transition-state theory on r2SCAN+rVV10 predicts that dicarbonyl(cyclopentadienyl)(ethyl)ruthenium adsorbed on bare TiN(100) slab (surface cell area 1.16 nm², p = 10 Pa) (remark: not checked against measurements) has a log10(equilibrium coverage) of the molecularly adsorbed species at 250 °C, as a fraction of sites and with reactions neglected of 0.0.
transition-state theory on ωB97M-V//r2SCAN+rVV10 predicts that H2 adsorbed on a-HfO2 substrate with 6.7 OH per nm² after the Ru(DMBD)(CO)3 precursor has reacted to give surface-bound Ru(DMBD)(CO)2 and free CO (surface cell area 1.19 nm², p = 10 Pa) (remark: not checked against measurements; one patch of a glass that a learned potential made; the precursor's own reaction is doubtful) has a log10(equilibrium coverage) of the molecularly adsorbed species at 250 °C, as a fraction of sites and with reactions neglected of -8.1.